Q: What does r²SCAN on HSE06 geometries give for Mg on Si's site next to P on C's site in 4H-SiC (space group P63mc) (4H polytype, charge +1, spin 1, on the quasi-cubic site of C and the quasi-cubic site of Si, about Cs symmetry, nucleus: C with 3 Si at 1.85 to 1.89 Å and 1 Mg at 2.11 Å, with the most spin, mean of 2 alike) (remark: in a test radical the isotropic part was over 25% off the all-electron value)?
A: The isotropic HFCC for ¹³C is 43.9 MHz and the anisotropic ¹³C HFC A_aniso (A∥ = A_iso + 2A_aniso) is 25.6 MHz.

Task: estimate the PBEsol on HSE06 geometries result for O on C's site next to S on C's site in C (space group Fd-3m) (charge +1, spin 1/2, about Cs symmetry, nucleus: C with 4 C at 1.50 to 1.56 Å, 1.5 Å from the atom with the most spin).
Answer: isotropic HFCC for ¹³C -9.28 MHz, anisotropic ¹³C HFC A_aniso (A∥ = A_iso + 2A_aniso) 0.98 MHz and Voronoi spin population of the atom -0.001 electrons